{"compound": "the gas-phase dissociative ionization e⁻ + Ru(allyl)Br(CO)2 → Ru(allyl)Br(CO) + CO⁺ + 2 e⁻", "method": "ωB97M-V//ωB97X-D3(BJ)", "remark": "not checked against measurements", "Eth (thermochemical, 0 K) [eV]": 15.35}
{"compound": "gas-phase reaction Al(CH3CH(CH2)CH3)3 → Al(CH3CH(CH2)CH3)2(CH3) + CH3CHCH2", "method": "transition-state theory on r2SCAN-D4//PBE0-D3(BJ) with Lindemann falloff", "remark": "the same calculation in ωB97M-V missed its lab check on main-group rates", "log10 of the rate constant in s⁻¹ at 300 °C in 100 Pa of N2": 1.4}
{"compound": "gas-phase reaction CH3C(CH2)OH → CH2CCH2 + H2O", "method": "ωB97M-V//PBE0-D3(BJ)", "remark": "this method missed its lab check on main-group barriers", "ΔH‡_298 (single step) [kJ mol⁻¹]": 327.6}
{"compound": "Sb substituting for one Pt atom in the first layer of the Pt(111) surface", "method": "rev-vdW-DF2", "remark": "this method missed its lab check on pure metals", "ΔE_sub (Sb from SbH3(g) − 3/2 H2(g), Pt to Pt(s)) [eV]": -3.26, "ΔE_seg (this site minus the equivalent site at 4.6 Å depth) [eV]": -1.19}
{"compound": "am-HfO2 with a surface OH concentration of 6.7 per nm²", "system": "surface Hf atom (bonded to 6 O, and to N of the adsorbate; 3.0 Å below the adsorbate-free surface's top heavy atom) beside the adsorbed product of the step O-H* + Hf(NMe2)4 → O-Hf(NMe2)3* + HNMe2, 0.84 nm⁻² coverage", "method": "HSE06 ΔSCF on r2SCAN+rVV10 geometries", "remark": "its lab check passed, but had no case like this; one small patch, and a learned potential made the glass; its calibration, in a metal, may not carry over; the product may have lower forms; less sure for a transition metal in a compound", "Hf 4f7/2 core-electron binding energy (CEBE) from the adsorbate-free substrate's vacuum level on a scale anchored to one measured line [eV]": 21.06}
{"compound": "otherwise clean Si(001)-2×1", "system": "loss peak (mostly the Si-H stretch of SiH bonded to three Si) in the infrared difference spectrum (after less before, reacting groups only, field normal to the surface, 20 cm-1 line width) of the step H* + Cl* → HCl(g) (at neighbouring atoms of two dimers in one row (Si-H and Ge-Cl)), 2.4 nm² cell", "method": "r2SCAN+rVV10", "remark": "not checked against measurements; this method's intensities are noisy on Si and Ge, and weak ones by twofold or more; the product may have lower forms", "per-cell reduction in infrared intensity IIR, from peak height as a single-line equivalent [km/mol]": 8.1}
{"compound": "O vacancy with added NH near the interface of amorphous Al2O3 on amorphous InGaZnO4", "system": "1.5 Å from interface 1 on the amorphous InGaZnO4 side", "method": "TASK", "remark": "one site in one model; a metastable level in HSE06; the passivant doesn't stay bonded at the defect; includes a wider rearrangement of the stack; the same calculation in HSE06 missed its lab check", "(+4/+3) charge transition level above the a-InGaZnO4 VBM [eV]": 1.05}
{"compound": "O-deficient orthorhombic Pca2_1 Hf0.5Zr0.5O2 with uncompensated vacancies on 4.69% of the O sites", "system": "cell and ions relaxed to zero stress, single Hf16Zr16O61 SQS cell, single-domain state, 1 along the long axis, 3 along P measured from the fluorite phase", "method": "DFT-PBEsol", "remark": "not checked against measurements", "e33 piezoelectric coefficient [C/m2]": -1.93, "e31 piezoelectric coefficient [C/m2]": -1.25, "e32 piezoelectric coefficient [C/m2]": -1.47, "e15 piezoelectric coefficient [C/m2]": -0.19, "e24 piezoelectric coefficient [C/m2]": 0.72}
{"compound": "anion dissociation (TaFCl2⁻ → TaFCl⁻ + Cl, gas phase)", "method": "ωB97M-V//ωB97X-D3(BJ)", "remark": "not checked against measurements; a ground state's spin is unsure", "0 K dissociation energy [eV]": 4.56}
{"compound": "the gas-phase reaction GeMe3(NEtMe) → GeHMe3 + MeN=CHMe", "method": "transition-state theory on PBE0-D3(BJ)", "remark": "not checked against measurements", "base-10 logarithm of the high-pressure limiting rate constant (in s⁻¹) at 200 °C": -20.5, "base-10 logarithm of the high-pressure limiting rate constant (in s⁻¹) at 300 °C": -14.5, "base-10 logarithm of the high-pressure limiting rate constant (in s⁻¹) at 400 °C": -10.3}
{"compound": "reaction Si3H8(g) + e⁻ → SiH(SiH3)2(g) + H⁻(g)", "method": "CCSD(T)//ωB97X-D3(BJ)", "remark": "not checked against measurements", "Eth (thermochemical, 0 K) [eV]": 2.95}
{"compound": "the aqueous oxidation of the Si-Si bond of Si(OH)3-SiH3 (a cluster model of silicon) by HOCl", "system": "3 further explicit waters, etchant at 1 mol/L, one-step oxidation", "method": "B3LYP-D4/C-PCM", "remark": "this method missed its lab check", "ΔG(lower → upper point) at T = 25 °C using the barrier-determining pair from ωB97M-V [kJ mol⁻¹]": 74.1}
{"compound": "zinc-blende InAs", "space_group": "F-43m", "system": "Sb on In's site, charge +2", "method": "DFT-HSE06", "diagonal element of the isotropic on-site force-constant matrix of Sb [eV/Å²]": 10.7}
{"compound": "gas-phase reaction TiCl4(NH2Me) → TiCl4 + MeNH2", "method": "PBE0-D3(BJ)", "remark": "not checked against measurements", "bond dissociation enthalpy at 298 K [kJ mol⁻¹]": 79.4, "reaction entropy change at 298 K, 1 bar [J/(mol K)]": 153}
{"compound": "non-crystalline In–Ga–Zn oxide with [In]:[Ga]:[Zn] = 4:1:1", "system": "O atom (bonded to 2 In and 1 Ga; 2.44 Å from the defect) at an O vacancy holding two H (charge 0; as two H on metals; the missing O was bonded to 2 In, 1 Ga and 1 Zn; nearest metals Ga at 2.0 Å, In at 2.4 Å, Zn at 2.4 Å, In at 2.5 Å and In at 3.2 Å)", "method": "DFT-r2SCAN", "remark": "such values missed their lab check; a learned potential made the glass", "electric quadrupole coupling constant C_Q of the O-17 nucleus [MHz]": 5.85, "asymmetry parameter of the nuclear quadrupole interaction": 0.21}
{"compound": "gas-phase abstraction TS connecting the reactants AlH(CH3)2 + NH2 to the products Al(CH3)2 + NH3", "system": "doublet pathway", "method": "ωB97X-D3(BJ)", "r(Al–H) for the bond being broken [Å]": 1.81, "Mayer bond order (MBO) of the Al–H bond being broken": 0.64, "incipient N–H bond distance [Å]": 1.35, "Mayer's bond order for the nascent nitrogen-hydrogen bond": 0.35}
{"compound": "NH2* + O* → NH* + OH* step on the (110) surface of RhAl with mixed Al/Rh termination", "method": "harmonic transition-state theory on optB88-vdW//rev-vdW-DF2", "remark": "the same calculation in rev-vdW-DF2 missed its lab check on barriers", "base-10 logarithm of the per-site forward rate constant in s⁻¹ at 200 °C and unit coverages": 1.2, "base-10 logarithm of the per-site forward rate constant in s⁻¹ at 300 °C and unit coverages": 3.2, "base-10 logarithm of the per-site forward rate constant in s⁻¹ at 400 °C and unit coverages": 4.6, "log10 of the reverse reaction rate per site in s⁻¹ at unit coverages and 300 °C": 3.9}
{"compound": "gas-phase reaction AlCpCl2 → AlCpCl + Cl", "method": "a collision-limit estimate on CCSD(T)//PBE0-D3(BJ) with Lindemann falloff", "remark": "not checked against measurements", "upper bound on the rate constant as log10(k/s⁻¹), 300 °C, 100 Pa N2": -26.0}
{"compound": "a-Al2O3 with 7.2 F/nm²", "system": "reaction MoF6 → MoF5* + F*, 1.11 nm² supercell", "method": "ωB97M-V//r2SCAN+rVV10", "remark": "not checked against measurements; one patch of a glass that a learned potential made; the slab has a lower form", "ΔEr for forming the adsorbed products from the non-interacting reactants [eV]": -2.08}
{"compound": "clean W(110) surface", "system": "reaction [C5H7O2]* + Mo(NtBu)2(NMe2)2 → NMe2* + [C5H7O2]Mo(NtBu)2(NMe2)* (Mo(NtBu)2(NMe2)2 = bis(tert-butylimido)bis(dimethylamido)molybdenum) at a full inhibitor layer of acetylacetone (enol) (bound by Hacac → C5H7O2* + ½ H2; 2.7 per nm²), less one molecule per cell,, 1.48 nm² supercell", "method": "r2SCAN+rVV10", "remark": "not checked against measurements", "ΔEr for forming the adsorbed products from the non-interacting reactants [eV]": -0.66}
{"compound": "PtSi", "space_group": "Pnma", "system": "randomly placed Si atoms on Pt sites, 3.0 per 100 lattice sites, or 6% of the Pt sites", "method": "DFT-PBEsol", "remark": "the perfect host distorts too; many defects may have changed form on relaxing", "typical Pt–Pt nearest-neighbor distance [Å]": 2.86, "typical distance d(Pt–Si) to the closest Si atom [Å]": 2.41, "typical Si–Si nearest-neighbor distance [Å]": 2.82}
{"compound": "gas-phase dissociative ionization e⁻ + GeCl3(OPh) → GeCl3⁺ + OPh + 2 e⁻", "method": "PBE0-D3(BJ)//ωB97X-D3(BJ)", "remark": "not checked against measurements", "Eth (thermochemical, 0 K) [eV]": 11.20}
{"compound": "amorphous In-Ga-Zn oxide (In:Ga:Zn = 1:3:2)", "system": "Zn atom (bonded to 4 O; 3.88 Å from the defect) at an O vacancy holding two H (charge +2; as one H on metal and a hydroxyl; the missing O was bonded to 1 Ga and 3 Zn; nearest metals Ga at 1.7 Å, Zn at 2.1 Å, Zn at 2.2 Å, Zn at 2.7 Å and Ga at 3.0 Å)", "method": "DFT-r2SCAN", "remark": "not checked against measurements; a learned potential made the glass; includes a lasting rearrangement of the glass; without the cell's charged background, about 0.2 eV higher per unit of positive charge; with the core hole its sign may differ", "Zn 1s BE shift (initial state only) vs. mean Zn BE of the defect-free film [eV]": 0.48, "ΔEB(Zn 1s, initial state) with respect to the same site in the defect-free cell [eV]": 0.84}
{"compound": "GaAs", "system": "B replacing Ga, neutral point defects, number density 1·10²⁰ cm⁻³", "method": "HSE06 (partly with r2SCAN force constants) + T-matrix and Boltzmann transport", "remark": "the same calculation in r2SCAN missed its lab check", "LTC at 300 K with the defect modelled solely by its mass difference ΔM [W/(m·K)]": 38.0, "LTC at 300 K with the defect modelled solely by changes in interatomic force constants [W/(m·K)]": 36.3}